Calculated properties

1. Ir<sub>3</sub>La<sub>5</sub>Ba (space group Pnma): r2SCAN (remark: the magnetic order is undecided) maximum on-site magnetic moment 0.17 μ_B, saturation magnetization 0.00 T, spin polarization ratio at the Fermi energy (absolute value) 0.00 %, energy of the lowest non-ferromagnetic order relative to the ferromagnetic state -2 meV per magnetic atom
2. Mn5O8 (space group C2/m), (001) surface: r2SCAN (remark: may be polar) specific surface energy 1.1 J m⁻²